DFT results

| Crystal | Symmetry | Method | Result |
|---|---|---|---|
| C9H12N2O5 | C2, no. 5 | r2SCAN+rVV10 | NN H–N separation 1.02 Å; NN H–O separation 1.04 Å; NN C–H separation 1.09 Å; NN C–O separation 1.23 Å |
| RaPdCl6 | R-3m, no. 166 | r2SCAN+rVV10 | NN Pd–Cl separation 2.33 Å; NN Ra–Cl separation 3.29 Å |
| Ba2CaZn3Ge4 | P-4m2 | DFT-r2SCAN | NN Zn–Ge separation 2.55 Å; NN Ca–Ge separation 2.86 Å; NN Ba–Zn separation 3.49 Å |
| K2PaU3O12 | R-3m, no. 166 | DFT-r2SCAN | NN U–O separation 2.08 Å; NN Pa–O separation 2.18 Å; NN K–O separation 2.96 Å |
| C10H14B2Cl4MnN2O4 | P-1, no. 2 | r2SCAN+rVV10 | NN H–O separation 0.98 Å; NN N–H separation 1.03 Å; NN H–C separation 1.08 Å; NN B–O separation 1.35 Å; nearest-neighbour C–C distance 1.38 Å; NN H–Cl separation 2.07 Å |
| AcRuIrGe2 | I-4m2, no. 119 | DFT-r2SCAN | NN Ir–Ge separation 2.46 Å; NN Ru–Ge separation 2.46 Å; NN Ac–Ge separation 3.38 Å |
| (NH4)2Mn(SO4)F3 | P21/c, no. 14 | r2SCAN+U+rVV10 | NN N–H separation 1.02 Å; NN S–O separation 1.46 Å; NN Mn–F separation 1.80 Å; NN H–F separation 1.91 Å |
| Sr2Mg3Al | R-3m, no. 166 | DFT-r2SCAN | nearest-neighbour Mg–Mg distance 3.12 Å; NN Mg–Al separation 3.15 Å; NN Sr–Al separation 3.66 Å |
| NbMn4Zn | F-43m, no. 216 | DFT-r2SCAN | nearest-neighbour Mn–Mn distance 2.40 Å; NN Mn–Zn separation 2.85 Å; NN Nb–Mn separation 2.85 Å |
| C12H16ClN3O2S | P-1 | r2SCAN+rVV10 | NN C–Cl separation 1.73 Å; NN C–S separation 1.74 Å |
| Ba4Au2O | P21/m, no. 11 | DFT-r2SCAN | NN Ba–O separation 2.48 Å; NN Ba–Au separation 3.29 Å |
| KMgAuSe2 | Cmme, no. 67 | r2SCAN+rVV10 | NN Au–Se separation 2.43 Å; NN Mg–Se separation 2.61 Å; NN K–Se separation 3.38 Å |
| TlMnSbTe3 | P21/m, no. 11 | r2SCAN+rVV10 | NN Mn–Te separation 2.72 Å; NN Sb–Te separation 2.88 Å; NN Tl–Te separation 3.39 Å |
| AgNiCo4S8 | F-43m | DFT-r2SCAN | NN Co–S separation 2.22 Å; NN Ni–S separation 2.24 Å; NN Ag–S separation 2.37 Å |
| ZrRuPdIn | F-43m, no. 216 | DFT-r2SCAN | NN Ru–In separation 2.82 Å; NN Zr–Pd separation 2.82 Å; NN Zr–Ru separation 2.82 Å |
| MgTiTeO6 | P-31c, no. 163 | DFT-r2SCAN | NN Te–O separation 1.92 Å; NN Ti–O separation 1.96 Å; NN Mg–O separation 2.17 Å |
| Ca2NiIrSb2 | Ibam, no. 72 | DFT-r2SCAN | NN Ni–Sb separation 2.59 Å; NN Ir–Sb separation 2.71 Å; NN Ca–Ir separation 3.05 Å |
| Ti3VSe8 | R-3m, no. 166 | r2SCAN+rVV10 | NN V–Se separation 2.52 Å; NN Ti–Se separation 2.54 Å |
| V5ZnAl4 | P4/mmm, no. 123 | DFT-r2SCAN | nearest-neighbour Al–Al distance 2.67 Å; nearest-neighbour V–V distance 2.67 Å; nearest-neighbour Zn–Zn distance 2.67 Å |
| Mn2MoGe | I4/mmm, no. 139 | DFT-r2SCAN | nearest-neighbour Mn–Mn distance 2.64 Å; NN Mo–Ge separation 2.64 Å |
| YAlSi2 | P-3m1, no. 164 | DFT-r2SCAN | nearest-neighbour Si–Si distance 2.38 Å; NN Al–Si separation 2.48 Å; NN Y–Si separation 3.00 Å |
| Cs8Au4Br3Cl | R-3m, no. 166 | r2SCAN+rVV10 | NN Cs–Cl separation 3.51 Å; NN Cs–Au separation 3.57 Å; NN Cs–Br separation 3.58 Å |
| C8H9F8N4NiP | P4/nmm, no. 129 | r2SCAN+rVV10 | NN C–H separation 1.08 Å; NN H–F separation 1.12 Å; NN C–N separation 1.33 Å; NN P–F separation 1.61 Å; NN Ni–F separation 2.02 Å |
| Nb9PdAs7 | P-6, no. 174 | DFT-r2SCAN | NN Pd–As separation 2.49 Å; NN Nb–As separation 2.61 Å |
| Ag5Ga7 | C2/m, no. 12 | DFT-r2SCAN | NN Ag–Ga separation 2.62 Å; nearest-neighbour Ga–Ga distance 2.68 Å |
| ZrMn2P2 | I4/mmm | DFT-r2SCAN | NN Mn–P separation 2.27 Å; NN Zr–P separation 2.88 Å |
| Cu2Ta3S6 | Cmc21, no. 36 | DFT-r2SCAN | NN Cu–S separation 2.19 Å; NN Ta–S separation 2.45 Å |
| Ca2UH8 | Immm, no. 71 | DFT-r2SCAN | nearest-neighbour H–H distance 2.12 Å; NN U–H separation 2.21 Å; NN Ca–H separation 2.25 Å |
| U3Hf2ZrN6 | C2/m, no. 12 | DFT-r2SCAN | NN Hf–N separation 2.25 Å; NN Zr–N separation 2.28 Å; NN U–N separation 2.46 Å |
| C12H14N6O | Cc, no. 9 | r2SCAN+rVV10 | NN C–H separation 1.08 Å; NN C–N separation 1.33 Å; nearest-neighbour N–N distance 1.35 Å; NN C–O separation 1.41 Å |
| Au12In5Ga2 | C2/m | DFT-r2SCAN | NN Au–Ga separation 2.64 Å; NN Au–In separation 2.75 Å |
| Ba4PIBr2 | P2/m, no. 10 | r2SCAN+rVV10 | NN Ba–P separation 3.14 Å; NN Ba–Br separation 3.27 Å; NN Ba–I separation 3.42 Å |